Simulation summary

formula; space group; case; theory; remark; isotropic ⁷³Ge hyperfine coupling a [MHz]; axial ⁷³Ge hyperfine coupling b (A∥ = a + 2b) [MHz]
diamond-cubic Ge; Fd-3m; interstitial Zn, at the measured lattice, charge +1, spin 1/2, about Td symmetry, nucleus: Ge with 4 Ge at 2.44 to 2.45 Å, 4.71 Å from the atom with the most spin, mean of 12 alike; PBEsol on HSE06 geometries; "probably depends on the cell's size; the isotropic part lacks core polarization"; -3.19; -0.32